B2 Li5 N4 Na1 (space group P-1) / r2SCAN / mean atomic volume 10.2 Å³/atom